tetragonal Rh₅Co [P4/mmm] by DFT-PBEsol → mean atomic volume 13 Å³/atom